Computed values

According to HSE06, the In-Nb pair (In(Hf)–Nb(Hf)) in monoclinic HfO2 [P2_1/c, No. 14] has a transition level above valence band (+1/0) of 0.38 eV, a transition level below conduction band (+1/0) of 5.31 eV, a transition level above valence band (0/-1) of 4.00 eV, a transition level below conduction band (0/-1) of 1.69 eV, a transition level above valence band (-1/-2) of 4.81 eV and a transition level below conduction band (-1/-2) of 0.88 eV.